r2SCAN+rVV10 gives the point defect Pb(In) in orthorhombic YScInN3 (Pmmn, orthorhombic) (1 of 8 replaced) a substitutional energy of 2.5 eV. PBEsol predicts that the point defect In(Si) in orthorhombic Cu2HgSiS2Se2 (Fmm2, orthorhombic) (1 of 4 replaced) has a substitutional energy of 0.5 eV. r²SCAN predicts that the point defect Mg(In) (site 2 of 2) in tetragonal Sc12ZnIn3 (P4/mmm, tetragonal) (1 of 6 replaced) has a substitutional energy of 1.5 eV. MS-PBEl predicts that the point defect I(S) (site 1 of 5) in trigonal ZrSn3S5Te3 (P3m1, trigonal) (1 of 15 replaced) (remark: doubtful: it includes the strain energy of another functional's geometry) has a substitutional energy of 0.1 eV.